First-principles data

Q: What does r2SCAN give for Ba1 Ge2 Mg1 Ru2 (P4mm)?
A: The nearest neighbours (Ru–Ge) is 2.41 Å, the nearest neighbours (Mg–Ru) is 2.78 Å and the nearest neighbours (Ba–Ge) is 3.34 Å.